{"formula": "Pb3GeSn2", "sg": "P3m1, No. 156", "xc": "WC", "mean density of states in a window of roughly ±0.2 eV centred on EF [states/eV per atom]": 0.193}
{"formula": "In4GaAlN6", "sg": "P3m1, No. 156", "xc": "PBE0", "calculated energy band gap [eV]": 1.79}
{"formula": "Al2AsSb", "sg": "R3m", "case": "+4.5% shear strain between [1-100] and [0001]", "xc": "HSE06@PBE", "calculated Eg (direct) [eV]": 1.164}
{"formula": "InPbS", "sg": "R-3m, No. 166", "case": "1 GPa", "xc": "DFT-LDA", "mean density of states in a window of roughly ±0.2 eV centred on EF [states/eV per atom]": 0.514}